Computed values

HISS run on L12 Ni3Co in Pm-3m finished: lowest optical phonon at the zone centre (negative if imaginary) = 219.4 cm⁻¹
PET-OMat-S (machine-learned potential) run on TiInSb in P4/nmm finished: shear modulus (Hill average) = 20.52 GPa, Young's modulus (Hill average) = 56.46 GPa, elastic constant C11 = 94.73 GPa, elastic constant C12 = 91.35 GPa, elastic constant C13 = 44.19 GPa, elastic constant C33 = 134.6 GPa
r2SCAN+rVV10 run on VInSbF6 in P3, +1% biaxial strain parallel to (0001) finished: largest spin moment on one atom = 2.357 μB, energy relative to the unstrained cell = 0.774 meV/atom, mean in-plane stress, positive in tension = 0.774 GPa
r2SCAN run on HgCd3S3Se in R3m finished: hole mass (harmonic mean over directions) = 0.242 m_e
SevenNet-0 (machine-learned potential) run on LaIr2B2N in I4/mmm, -0.8% strain applied along the [001] axis finished: lowest optical phonon at the zone centre (negative if imaginary) = 67.89 cm⁻¹
HSE06 run on Zn2Ga3AlO8 in R-3m, +1.5% biaxial strain parallel to (0001) finished: theoretical smallest direct gap = 4.593 eV
r2SCAN run on V2GeO in R3m finished: volume = 11 Å³ per atom
r2SCAN run on RbKBaSrI6 in R3 finished: formation energy = -2.0 eV per atom
PET-MAD-S 1.6 (machine-learned potential) run on ordered CdS0.4Se0.6 in Imm2 finished: volume = 27 Å³ per atom
PBEsol run on InOF in P21/c finished: formation energy = -2.0 eV per atom
PBEsol run on Cd5S4Se in I-4 (remark: without LO-TO splitting) finished: highest zone-center phonon = 289 cm⁻¹
SevenNet-l3i5 (machine-learned potential) run on LaNiSiN in P4/nmm finished: formation energy = -1.1 eV per atom